Simulation summary

1. adsorbate-free Mo (110) facet, surface Mo atom (bonded to 10 Mo, and to C of the adsorbate; level with the adsorbate-free surface's top heavy atom; one of 6 alike) beside reacted InMe3 (split into CH3In (on Mo) and 2 × CH3 (on Mo)), areal coverage of 0.89 per square nanometer: r2SCAN ΔSCF on r2SCAN+rVV10 geometries (remark: its lab check passed, but had no case like this; other products may be lower) Mo 3d5/2 BE (vs. EF, one-point calibration to experiment) 227.76 eV, Mo 3d5/2 relative binding energy (substrate line set to zero) -0.14 eV, Mo 3d5/2 CLS in the initial-state approximation, relative to the substrate peak -0.01 eV, final-state (screening) contribution to the Mo 3d5/2 binding energy shift from the substrate line -0.13 eV